Within DFT-r2SCAN, Ti8GeSi7 (space group P-1) is found to have a work of adhesion to Ni(001) by r2SCAN of 3.92 J/m², an energy of the interface with Ni(001) by r2SCAN of 0.51 J/m² and a wetting ratio with Ni(001) by r2SCAN of 0.76.